[r2SCAN+D3(BJ)] HfSSe (space group P3m1), +1.5% (0001) biaxial strain: electron band mass = 0.60 m_0
[rev-vdW-DF2] WMoSe3Te (space group P3m1), uniaxial strain ε = -1.5% along [11-20] (remark: doubtful): electron band mass = 0.52 m_0
[DFT (LDA)] BiSbSTe2 (space group R3m) (remark: doubtful: the gap is so narrow that the bands may be inverted): electron band mass = 0.13 m_0
[DFT-r2SCAN] HfSiO4 (space group F-43m): electron band mass = 0.64 m_0
[PBE+D3] In4AlN5 (space group C2/m), +2% biaxial strain in the (001) plane: electron band mass = 0.09 m_0
[DFT-PBEsol] Ba2CaAs2 (space group Cmc21), +3.6% equibiaxial strain in (001), other strain components zero: electron band mass = 0.42 m_0
[DFT-PBEsol] Pb2ZrTiO6 (space group P4/mmm) (remark: doubtful): electron band mass = 0.27 m_0
[mBJ] Zn2TiSnO6 (space group R3) (remark: doubtful): electron band mass = 1.56 m_0
[DFT (LDA)] MnPS3 (space group C2/m), uniaxial strain ε = -0.75% along [010]: electron band mass = 1.43 m_0
[DFT-r2SCAN] HfSn3O8 (space group P-42m), external pressure of 2 GPa: electron band mass = 0.26 m_0
[optB88-vdW] Al2SeS (space group R3m): electron band mass = 0.49 m_0
[GFN1-xTB (tight binding)] SnSi6C7 (space group R3m), uniaxial strain ∥ [11-20]: +3%, transverse dimensions constant: electron band mass = 0.67 m_0
[vdW-DF-cx] Sc2InGaO6 (space group R3): electron band mass = 0.43 m_0
[DFT-PBE] InGaAl2N4 (space group P3m1): electron band mass = 0.24 m_0
[DFT (LDA)] Ga3Al5As8 (space group P3m1): electron band mass = 0.12 m_0
[DFT-PBE] Sn2ZrTiO6 (space group P4mm): electron band mass = 1.07 m_0